DFT results

HSE06 ΔSCF on r2SCAN geometries predicts that amorphous In-Ga-Zn oxide (In:Ga:Zn = 3:2:1) (defect-free, quenched sample 3) (remark: such values missed their lab check; a learned potential made the glass) has a change in the mean O 1s − In 3d binding energy difference relative to crystalline In2O3 of 0.10 eV, a change in mean [BE(O 1s) − BE(Ga 2p)] vs. crystalline β-Ga2O3 of -0.38 eV and a change in the mean O 1s − Zn 2p binding energy difference relative to crystalline ZnO of -0.28 eV.

r2SCAN ΔSCF gives amorphous indium-gallium oxide (2:1 In:Ga) (melt-quench model no. 3, without defects) (remark: such values missed their lab check; a learned potential made the glass) a change in the mean O 1s − In 3d binding energy difference relative to crystalline In2O3 of -0.13 eV and a change in mean [BE(O 1s) − BE(Ga 2p)] vs. crystalline β-Ga2O3 of -0.50 eV.

LAK ΔSCF on r2SCAN geometries predicts that amorphous In-Ga oxide (In:Ga = 1:2) (defect-free, quenched sample 4) (remark: such values missed their lab check; a learned potential made the glass) has a change in the mean O 1s − In 3d binding energy difference relative to crystalline In2O3 of 0.16 eV and a change in mean [BE(O 1s) − BE(Ga 2p)] vs. crystalline β-Ga2O3 of -0.28 eV.

r2SCAN ΔSCF predicts that an amorphous oxide with a metal composition of In:Ga:Zn = 1:1:2 (melt-quench model no. 7, without defects) (remark: such values missed their lab check; a learned potential made the glass) has a change in the mean O 1s − In 3d binding energy difference relative to crystalline In2O3 of 0.12 eV, a change in mean [BE(O 1s) − BE(Ga 2p)] vs. crystalline β-Ga2O3 of -0.30 eV and a change in the mean O 1s − Zn 2p binding energy difference relative to crystalline ZnO of -0.34 eV.